| formula | space group | system | expt. | method | remark | result |
|---|---|---|---|---|---|---|
| Nd replacing Al at the 180° (10-10) DW in wurtzite-phase AlN | - | IDB*-type inversion domain wall (zigzag), defect in the 0 charge state, areal defect density 1/93 Å⁻² | - | LDA on r2SCAN+rVV10 geometries | not checked against measurements | Eb to the domain wall (positive if attractive) 0.036 eV; unsigned energy difference of the defect between the two domains 0.000 eV |
| the reaction WOBr3* → WOBr2* + Br* on W(110) | - | - | - | r2SCAN+rVV10//rev-vdW-DF2 | this method puts whole depositions too far uphill; a bond is so stretched that an adsorbate may be little more than its pieces | reaction energy with each species adsorbed separately -0.46 eV |
| α-cristobalite SiO2(101) with 4.9 single silanols per nm² | - | reaction OH* + MeSO3H → O3SMe* + H2O (surface group's replacement), 1.63 nm² cell | - | rev-vdW-DF2//r2SCAN+rVV10 | not checked against measurements | Ea from the adsorbed state 0.97 eV; TS energy vs. separated reactants 0.04 eV; ΔE‡_rev (adsorbed products) 0.77 eV |
| non-crystalline In-Zn oxide of metal composition In:Zn = 5:1 | - | Zn atom (bonded to 5 O; 2.89 Å from the defect) at interstitial H (charge +1; as a hydroxyl; nearest metals In at 2.4 Å, Zn at 2.5 Å, In at 2.6 Å, Zn at 2.9 Å and In at 3.2 Å) | - | r2SCAN | not checked against measurements; a learned potential made the glass; without the cell's charged background, about 0.2 eV higher per unit of positive charge; with the core hole its sign may differ | initial-state contribution to the Zn 1s binding energy shift from the average over Zn atoms in the defect-free film -0.41 eV; Zn 1s binding energy shift without final-state effects, relative to the same atom in the absence of the defect 0.07 eV |
| NbSi2 (niobium disilicide) | P6422 | (10-10) face, outer planes as cut: Nb2/Si/Si2/Nb at depths of 0.0/0.8/1.4/2.1 Å | NbSi2 (P6222): work function = 4.18 eV (298 K) | optB88-vdW//rev-vdW-DF2 | not checked against measurements | work function Φ 3.9 eV |
| clean TiN(100) | - | reaction Mo(PhEt)2 → C16H19Mo* + H* (by C-H scission, with the H going to the surface's N; Mo(PhEt)2 = bis(ethylbenzene)molybdenum), cell footprint 1.16 nm² | - | r2SCAN+rVV10 | this method missed its lab check on barriers; crowded by its periodic images | activation barrier relative to the adsorbed state 1.17 eV |
| fluorine–zirconium neutral-atom pair in isolation | - | pair energy minus the sum of the isolated-atom energies, lowest state found | - | scalar-relativistic ωB97M-V | not checked against measurements | two-body interaction energy at 0.45 Å separation 997.3 eV; two-body interaction energy at 0.5 Å separation 744.8 eV; two-body interaction energy at 0.6 Å separation 424.7 eV; two-body interaction energy at 0.7 Å separation 240.0 eV; two-body interaction energy at 0.8 Å separation 136.0 eV; two-body interaction energy at 0.9 Å separation 78.50 eV |
| cyclo[CH(SiCl3)CHCHCHCH](ads) → C5H5(ads) + SiCl3(ads) over Co/Si-terminated CoSi2 (110) | - | - | - | rev-vdW-DF2 | - | transition-state Si–C bond length for the bond being broken 2.50 angstrom; magnitude of the imaginary frequency at the transition state in the rigid-slab approximation 191 cm^-1; Q_ads^TS (Bader, net) -0.93 e; ZPVE correction to the forward barrier height -0.08 eV |
| reaction Hf(N(CH3)2)2(NH2)* → Hf(N(CH3)2)2(NH)* + H* on Hf/N-terminated HfN(100) | - | - | - | rev-vdW-DF2 | the barrier may be too low, as DFT didn't follow the whole path | transition-state N–H bond length for the bond being broken 1.30 angstrom; magnitude of the imaginary frequency at the transition state in the rigid-slab approximation 1214 cm^-1; Q_ads^TS (Bader, net) -0.70 e; ZPVE correction to the forward barrier height -0.16 eV |
| C2 on O-precovered Mo(110) (10.7 O/nm²) | - | 1.12 nm² of surface per periodic cell | - | optB88-vdW//rev-vdW-DF2 | the same calculation in rev-vdW-DF2 missed its lab check on clean surfaces; the layer rearranges into a higher form than its reference, and a lower one may exist; the layer has a lower arrangement that the search missed | formation energy with CH4(g) and H2(g) as reference states 3.63 eV; change in adsorbate binding energy from the clean surface (positive = weakened, negative = strengthened) 2.00 eV |
| Pca2_1 HfO2:Sn with 6.25% Sn on the cation sublattice and 3.12% uncompensated O vacancies on the O sublattice | - | fully relaxed, one Hf30Sn2O62 SQS, uniform shift-across (SA) switching path through Pbcm, O passing through the cation planes | - | HSE06 on r2SCAN+rVV10 geometries | not checked against measurements | polarization switching barrier 171.9 meV per formula unit |
| gaseous Mn(EtCp) | - | name: (ethylcyclopentadienyl)manganese | - | binary-encounter-Bethe (BEB) theory on Hartree-Fock orbitals with an ωB97M-V threshold | not checked against measurements; Hartree-Fock's electronic state may differ from DFT's | total EI cross section (50 eV) 18.7 Å²; total EI cross section (70 eV) 19.5 Å²; total EI cross section (100 eV) 18.9 Å²; total EI cross section (200 eV) 15.1 Å²; total EI cross section (500 eV) 8.96 Å²; total EI cross section (1000 eV) 5.47 Å² |
| amorphous In-Ga-Zn oxide (In:Ga:Zn = 3:1:2) | - | In atom (bonded to 5 O at 2.04 to 2.27 Å), defect-free, quenched sample 2 | - | LAK on r2SCAN geometries | such values missed their lab check, which had only other elements; a learned potential made the glass; the sign means little, as η is near 1 | C_Q(¹¹⁵In) 168 MHz |
| amorphous InGaZnO4 of low density (5.53 g/cm³) | - | Ga atom (neighbours O at 1.82, 1.86, 1.90 and 1.91 Å; nearest metal In at 3.03 Å), defect-free, quenched sample 4 | - | r2SCAN | not checked against measurements; a learned potential made the glass | initial-state contribution to the Ga 1s binding energy shift from the average over Ga atoms in the defect-free film 0.22 eV |
| GaAs (gallium monoarsenide) | F-43m | isotropic in-plane tensile strain, (111) orientation, out-of-plane lattice spacing optimized | - | r2SCAN | - | in-plane Cauchy stress (σ1 + σ2)/2 under 24% biaxial strain 12.6 GPa |
| RhCl(CO)2* dissociation into RhCl(CO)* and CO* on Cl-precovered Rh(111) (3.0 Cl/nm²) | - | 1.01 nm² of surface per periodic cell | - | harmonic transition-state theory on RPBE//rev-vdW-DF2 | - | log10 of the forward rate coefficient in s⁻¹ at 200 °C 11.4; log10 of the forward rate coefficient in s⁻¹ at 300 °C 11.7; log10 of the forward rate coefficient in s⁻¹ at 400 °C 11.9; base-10 logarithm of the per-site reverse rate constant in s⁻¹ at 300 °C and unit coverages 6.7; decadic logarithm of the reactive sticking coefficient at 300 °C in the absence of blocking by the layer 0.0 |
| SiH3SiH2 adsorbed on Cl-precovered (9.2 nm⁻²) Si-terminated TaSi2(10-12) | - | 1.53 nm² of surface per periodic cell | - | rev-vdW-DF2 | this method missed its lab check on clean surfaces; the surface itself rearranges; the layer rearranges into a higher form than its reference, and a lower one may exist; may include a further rebuilding of the surface; the layer is metastable | formation energy with SiH4(g) and H2(g) as reference states 0.61 eV; change in adsorbate binding energy from the clean surface (positive = weakened, negative = strengthened) 2.01 eV |
| gas-phase dissociation Al(nBu)Cl2 → AlCl2 + nBu | - | - | - | CCSD(T)//ωB97X-D3(BJ) | not checked against measurements | bond dissociation energy (BDE) at 0 K 3.44 eV |
| reduction [PtCl2(OH)3(H2O)]⁻ + 2 H⁺ + 2 e⁻ → [PtCl2(OH)(H2O)]⁻ + 2 H2O in aqueous solution | - | - | - | DLPNO-CCSD(T)/CBS//B3LYP-D4 plus ωB97M-V/SMD solvation with no outer waters | the same calculation in ωB97M-V/SMD missed its lab check; the method's mean absolute error on like measurements is 0.29 V | standard reduction potential vs. SHE 1.15 V |
| CH2CO(ads) → CH2(ads) + CO(ads) on Pt(111) | - | - | - | rev-vdW-DF2 | not checked against measurements | reaction energy with each species adsorbed separately -0.44 eV |
| gas-phase reaction Hf(CH3)2Cp2 → HfCp2 + C2H6 | - | - | - | RPBE//PBE0-D3(BJ) | not checked against measurements; a ground state's spin is unsure | reaction enthalpy at 298 K 160.3 kJ mol⁻¹ |
| SiCl3CH3 adsorbed on the Ni/Si termination of NiSi(111) | - | - | - | RPBE//rev-vdW-DF2 | the same calculation in rev-vdW-DF2 missed its lab check | Ead (negative = bound) 0.21 eV; ΔE_form (ref. CH4(g), SiH4(g), HCl(g), H2(g)) -1.75 eV |
| brookite TiO2 with 2 Bi substituting for Ti and 1 O vacancy per 8 formula units | - | energetically preferred among sampled configurations, mechanically free | - | LDA | the same calculation in r2SCAN+rVV10 missed its lab check; the brookite cell is partly reconstructed; these methods wrongly put other TiO2 phases below rutile; the brookite cell's phonons weren't tested | E − E_rutile -106.5 meV per formula unit |
| gas-phase dissociative ionization e⁻ + SiF3(OPh) → SiF2(OPh) + F⁺ + 2 e⁻ | - | - | - | ωB97M-V//ωB97X-D3(BJ) | not checked against measurements | reaction threshold energy from thermochemistry at 0 K 24.46 eV |